Calculated properties

Bi3SbTe6 (space group R-3m), interstitial Al, ordered alloy | r²SCAN+rVV10 | minimum Al–Te interatomic distance in charge state +3: 2.57 Å | minimum Al–Te interatomic distance in charge state +1: 2.65 Å
α-bismuth(III) telluride, interstitial Al | HSE06 hybrid DFT | minimum Al–Te interatomic distance in charge state +3: 2.58 Å | minimum Al–Te interatomic distance in charge state +1: 2.65 Å
alpha-germanium monotelluride, Ge-site Al | DD-RSH-CAM | minimum Al–Te interatomic distance in charge state +1: 2.77 Å | off-center distance of the Al dopant, charge state +1: 0.15 Å